Q: What does hybrid DFT (HSE06) give for the hydrogen–magnesium complex (Hᵢ–Mg_{Hf}) in ordered Hf₀.₅Zr₀.₅O₂ (space group Pc, #7) (total magnetic moment 1 μB for q = +2 and 0 μB for q = +1, metastable configuration at q = +1) (remark: the host also self-traps holes; such barriers missed their lab check, and real ones can be far lower)?
A: The classical capture barrier from the configuration-coordinate curves (hole capture at charge +1) is 0.10 eV.